Simulation summary

r2SCAN+rVV10 with HSE06 band edges gives Lu2Si2O7 (110) with a LiPb (10-11) overlayer (remark: this method failed a lab check: a barrier's change between two metals on one substrate) an electron injection barrier of 1.28 eV and a hole injection barrier of 5.44 eV.
r2SCAN+rVV10 predicts that Ag3PS4 (010)/Si (111) has a minimum atom–atom distance between film and substrate of 2.12 Å.
r2SCAN+rVV10 predicts that Pnnm Zr2Se(100) on Pm-3m Sr3SnO(110) has an ideal work of separation (W_sep) of 0.72 J/m², a minimum atom–atom distance between film and substrate of 2.91 Å and a Φ(Zr2Se) − Φ(Sr3SnO) of 2.08 eV.
r2SCAN+rVV10 predicts that CaMgC2O6 (10-14)/AlN (10-10) has an ideal work of separation (W_sep) of 1.80 J/m², a minimum atom–atom distance between film and substrate of 1.82 Å and an interface dipole potential step ΔV of -0.62 eV.
r2SCAN+rVV10 gives Cu2CdGeS4 (010)/CaS (100) an ideal work of separation (W_sep) of 0.44 J/m², a minimum atom–atom distance between film and substrate of 2.20 Å and an interface dipole potential step ΔV of 1.12 eV.
r2SCAN+rVV10 with HSE06 band edges predicts that Y3TaO7 (010) grown on hexagonal GaN (11-20) has a valence band step from GaN to Y3TaO7 of -0.79 eV and a conduction band step from GaN to Y3TaO7 of 1.08 eV.
r2SCAN+rVV10 with HSE06 band edges predicts that La2Si2O7 (001) with a Ta5N6 (0001) overlayer (remark: this method failed a lab check: a barrier's change between two metals on one substrate) has an electron injection barrier of 2.95 eV and a hole injection barrier of 4.00 eV.
r2SCAN+rVV10 gives TiSi (110)/CaHCl (001) a minimum atom–atom distance between film and substrate of 2.55 Å and an interface dipole potential step ΔV of 0.46 eV.
DFT-r2SCAN gives NbO on 3C-SiC(110) an interfacial energy per unit area (γ_int) of 0.37 J/m².
r2SCAN+rVV10 with HSE06 band edges gives CuAu (101) on a ZnTiO3 (0001) substrate an electron injection barrier of 1.98 eV.
r2SCAN+rVV10 with HSE06 band edges gives rhombohedral MoS2 (0001) with a cubic NbN (100) overlayer (remark: this method failed a lab check: a barrier's change between two metals on one substrate) an electron injection barrier of 0.34 eV and a hole injection barrier of 1.07 eV.
HSE06 with spin–orbit coupling predicts that the interface of AlGaSb (25% Al) with AlSb grown on AlSb(001) has a conduction band step from Al0.25Ga0.75Sb to AlSb of 0.381 eV, a valence band step from AlSb to Al0.25Ga0.75Sb of 0.383 eV, a calculated energy gap of Al0.25Ga0.75Sb of 0.779 eV and a calculated energy gap of AlSb of 1.543 eV.